gallium bismuth selenide (GaBiSe4) (#65) was studied in MACE-MPA-0 (machine-learned potential), where its mean atomic volume equals 27.9 Å^3/atom.